| Compound | Space group | Functional | Remark | Direct optical absorption onset E_onset at 1 μm⁻¹ [eV] | Calculated absorption threshold measured from the band-gap energy [eV] | Direct optical absorption onset E_onset at 10 μm⁻¹ [eV] | α_dir(589 nm) [per μm] | Ideal PCE at 0.5 μm absorber thickness (direct transitions only) [%] |
|---|---|---|---|---|---|---|---|---|
| C11H16ClN3O6S2 | P-1 | r²SCAN+rVV10 shifted to the HSE06 gap | - | 4.22 | 0.00 | 4.24 | 0.00 | 0.0 |
| C12H32Br2CuO10 | P-1 | r²SCAN+rVV10 shifted to the HSE06 gap | - | 3.45 | 0.25 | 4.48 | 0.00 | 1.1 |
| Cs2CaBr4 | I4/mmm | r²SCAN+rVV10 shifted to the HSE06 gap | - | 5.75 | 0.14 | 6.42 | 0.00 | 0.0 |
| NaSr2DyF8 | I-4m2 | r²SCAN shifted to the HSE06 gap | 4f levels left out | 9.31 | 0.36 | 9.84 | 0.00 | 0.0 |